Computed values

| Compound | Case | Theory | Remark | Result |
|---|---|---|---|---|
| bare MgO(100) | surface Mg atom (bonded to 5 O; 2.2 Å below the adsorbate-free surface's top heavy atom) beside reacted SiMe3Cl (split into C3H9Si (on O) and Cl (on Mg)), coverage 0.71 per nm² | HSE06 ΔSCF on r2SCAN+rVV10 geometries | its lab check passed, but had no case like this; its calibration, in a metal, may not carry over; other products may be lower | core-level Mg 2p3/2 binding energy (from the vacuum level of the adsorbate-free surface, calibrated to one measured line) 53.67 eV |
| gaseous NbI5 | 10 Pa in 100 Pa of N2 | unimolecular rate theory on r2SCAN-D4//PBE0-D3(BJ) | the same calculation in ωB97M-V missed its lab check on main-group rates | log10 of an upper bound on the total one-step unimolecular decomposition rate in s⁻¹ (100 °C) -3.0; log10 of an upper bound on the total one-step unimolecular decomposition rate in s⁻¹ (200 °C) 0.4; log10 of an upper bound on the total one-step unimolecular decomposition rate in s⁻¹ (300 °C) 2.3; log10 of an upper bound on the total one-step unimolecular decomposition rate in s⁻¹ (400 °C) 3.6; temperature at which an upper bound on the total one-step unimolecular decomposition rate reaches 0.01 s⁻¹ 125 °C |
| m-HfO2(-111) surface with mixed hydroxylation, 2.3 bridging and 2.3 terminal OH per nm² | reaction O-Hf(NMe2)3* → O-HfH(NMe2)2* + MeN=CH2 (β-hydride elimination; following O-H* + Hf(NMe2)4 → O-Hf(NMe2)3* + HNMe2; the grafted Hf is bonded to two O of the surface), lateral cell area of 1.31 nm² | ωB97M-V//r2SCAN+rVV10 | not checked against measurements; the saddle may be that of another motion | activation barrier 1.89 eV; reverse barrier (from the adsorbed products) 0.32 eV; overall barrier (largest rise from any state to a later one, desorption included) 2.39 eV |
| 2H-tungsten diselenide | point defect Mg_{i} | DD-RSH-CAM | - | distance from the Mg atom to its nearest neighbour, Se (charge +2) 2.59 Å |